| formula | space group | method | energy of formation [eV per atom] |
|---|---|---|---|
| cubic ZnIn2S4 | Fd-3m | PBEsol+D3(BJ) | -0.8 |